amorphous InGaZnO4 of low density (5.24 g/cm³), O atom (of a hydroxyl; neighbours Ga at 2.02 Å (which has 5 O), In at 2.18 Å (5 O); H at 1.002 Å; 1.0 Å from the defect) at interstitial H (charge -1; as a hydroxyl; nearest metals Ga at 2.5 Å, In at 2.6 Å, In at 2.9 Å, Ga at 2.9 Å and In at 3.0 Å) by LAK ΔSCF on r2SCAN geometries (remark: a learned potential made the glass; metals trap two of the electrons, and in HSE06 such forms are almost never as stable as charge +1; includes a lasting rearrangement of the glass; without the cell's charged background, about 0.2 eV higher per unit of positive charge) -> core-level O 1s binding-energy shift (relative to its element's mean in the defect-free film) 0.82 eV
amorphous In-Ga oxide (In:Ga = 1:1), O atom (neighbours Ga at 1.83 Å (which has 4 O), Ga at 1.87 Å (4 O), In at 2.09 Å (5 O)), defect-free, quenched sample 3 by LAK ΔSCF on r2SCAN geometries (remark: not checked against measurements; a learned potential made the glass) -> core-level O 1s binding-energy shift (relative to its element's mean in the defect-free film) 0.42 eV
β-gallia (No. 12), V_O–V_O center, charge 0, on the O site with 3 Ga at 1.84 to 1.94 Å, atom: O with 4 Ga at 1.93 to 2.07 Å, 3.0 Å from the defect by PBEsol ΔSCF on r2SCAN geometries (remark: such values missed their lab check) -> core-level O 1s binding-energy shift (relative to the same site in the perfect crystal) -0.35 eV, core-level O 1s binding-energy shift (relative to the mean over O's sites in the perfect crystal) -0.24 eV
amorphous indium gallium zinc oxide with an atomic ratio of In:Ga:Zn = 1:3:6, O atom (neighbours Ga at 1.82 Å (which has 4 O), Ga at 1.84 Å (4 O), Zn at 2.12 Å (4 O); 2.24 Å from the defect) at an O vacancy (charge +2; the missing O was bonded to 1 Ga and 3 Zn; nearest metals Zn at 1.9 Å, Zn at 2.4 Å, Ga at 2.8 Å, Zn at 3.0 Å and Zn at 3.1 Å) by LAK ΔSCF on r2SCAN geometries (remark: not checked against measurements; a learned potential made the glass; without the cell's charged background, about 0.2 eV higher per unit of positive charge) -> core-level O 1s binding-energy shift (relative to its element's mean in the defect-free film) 0.53 eV
amorphous indium gallium zinc oxide with an atomic ratio of In:Ga:Zn = 4:1:1, O atom (neighbours Ga at 1.84 Å (which has 4 O), In at 2.08 Å (5 O), In at 2.14 Å (5 O), Zn at 2.32 Å (5 O); 2.85 Å from the defect) at an O vacancy holding two H (charge 0; as two H on metals; the missing O was bonded to 2 In, 1 Ga and 1 Zn; nearest metals Ga at 2.0 Å, In at 2.4 Å, Zn at 2.4 Å, In at 2.5 Å and In at 3.2 Å) by LAK ΔSCF on r2SCAN geometries (remark: not checked against measurements; a learned potential made the glass) -> core-level O 1s binding-energy shift (relative to its element's mean in the defect-free film) 0.76 eV
low quartz (silicon dioxide), S_O–V_Si center, charge +2, atom: O with 3 Si at 1.77 to 1.82 Å, 1.8 Å from the defect by r2SCAN ΔSCF (remark: such values missed their lab check; an unsure alignment) -> core-level O 1s binding-energy shift (relative to the perfect crystal) 3.46 eV, initial-state part of the O 1s shift (relative to the perfect crystal) 3.84 eV
Co(0001) (clean surface), O atom (in C8H10O2Ru; bonded to C, and to Co of the surface; one of 2 alike) of the adsorbed product of the step Ru(dmbd)(CO)3 → Ru(dmbd)(CO)2* + CO* (dmbd = 2,3-dimethylbutadiene), adsorption density 1.19 nm⁻² by r2SCAN ΔSCF on r2SCAN+rVV10 geometries (remark: not checked against measurements; the product may have lower forms) -> core-level O 1s binding-energy shift (relative to O bonded to C in gaseous Ru(dmbd)(CO)3, after adding the adsorbate-free surface's work function) -3.33 eV, initial-state part of the O 1s shift (relative to O bonded to C in gaseous Ru(dmbd)(CO)3, after adding the adsorbate-free surface's work function) -0.24 eV, final-state (screening) part of the O 1s shift (relative to O bonded to C in gaseous Ru(dmbd)(CO)3, after adding the adsorbate-free surface's work function) -3.09 eV
amorphous In-Ga-Zn oxide (In:Ga:Zn = 1:4:1), O atom (of those within 4 Å) whose 1s level changes most at an O vacancy holding one H (charge -1; with two electrons trapped on metals) by LAK ΔSCF on r2SCAN geometries (remark: not checked against measurements; a learned potential made the glass; without the cell's charged background, about 0.2 eV higher per unit of positive charge; some sites may ionize in a larger cell; some sites include a lasting rearrangement of the glass; most sites are probably less stable than at charge +1) -> core-level O 1s binding-energy shift (relative to its element's mean in the defect-free film, mean over 6 sites) -0.35 eV, core-level O 1s binding-energy shift (relative to its element's mean in the defect-free film, lowest of 6 sites) -0.70 eV, core-level O 1s binding-energy shift (relative to its element's mean in the defect-free film, highest of 6 sites) 0.27 eV